DFT results

| formula | space group | case | method | result |
|---|---|---|---|---|
| trigonal K3NaSe2O8 | - | - | r²SCAN | elastic constant C33 82.98 GPa; elastic constant C44 16.82 GPa; Poisson's ratio (Hill average) 0.248; longitudinal speed of sound in a polycrystal 4.398 km/s; transverse speed of sound in a polycrystal 2.546 km/s; elastic Debye temperature 335.5 K |
| Mg4STe3 | P-4m2 | - | PBE | elastic constant C33 44.10 GPa; elastic constant C44 18.59 GPa; Poisson's ratio (Hill average) 0.341; longitudinal speed of sound in a polycrystal 4.060 km/s; transverse speed of sound in a polycrystal 1.995 km/s; elastic Debye temperature 212.0 K |
| Janus SnSSe | P3m1 | - | rev-vdW-DF2 | elastic constant C33 28.60 GPa; elastic constant C44 9.91 GPa; Poisson's ratio (Hill average) 0.252 |
| ordered Mg0.75Zn0.25O | #156 | - | PBE | elastic constant C33 198.6 GPa; elastic constant C44 42.74 GPa; Poisson's ratio (Hill average) 0.326; longitudinal speed of sound in a polycrystal 7.287 km/s; transverse speed of sound in a polycrystal 3.701 km/s; elastic Debye temperature 535.8 K |
| hafnium molybdenum nitride HfMoN2 | #164 | - | LDA | elastic constant C33 781.8 GPa; elastic constant C44 260.8 GPa; Poisson's ratio (Hill average) 0.233; longitudinal speed of sound in a polycrystal 7.173 km/s; transverse speed of sound in a polycrystal 4.232 km/s; elastic Debye temperature 637.5 K |
| anatase HfO2 | - | - | vdW-DF-C09 | elastic constant C33 228.2 GPa; elastic constant C44 23.67 GPa |
| Cr6ZnGeC2 | #123 | - | LDA | elastic constant C33 521.8 GPa; elastic constant C44 66.04 GPa |
| PbZrO2Se | #123 | using the BaZrO2Se cell parameters | PBEsol | elastic constant C33 180.1 GPa; elastic constant C44 23.61 GPa; Poisson's ratio (Hill average) 0.276; longitudinal speed of sound in a polycrystal 4.736 km/s; transverse speed of sound in a polycrystal 2.636 km/s; elastic Debye temperature 325.9 K |
| wurtzite BP | P63mc | - | LDA | elastic constant C33 478.8 GPa; elastic constant C44 137.2 GPa |
| cristobalite-type BPO4 | I-4 | - | r²SCAN | elastic constant C33 177.7 GPa; elastic constant C44 70.52 GPa; Poisson's ratio (Hill average) 0.118; longitudinal speed of sound in a polycrystal 7.386 km/s; transverse speed of sound in a polycrystal 4.861 km/s; elastic Debye temperature 723.5 K |
| W4SeTe7 | P3m1 | - | rVV10 | elastic constant C33 51.73 GPa; elastic constant C44 16.57 GPa; Poisson's ratio (Hill average) 0.216; hole mass (harmonic mean over directions) 1.210 m_e |
| cesium sodium bromide Cs2NaBr3 | #164 | - | PBEsol | elastic constant C33 24.10 GPa; elastic constant C44 11.00 GPa |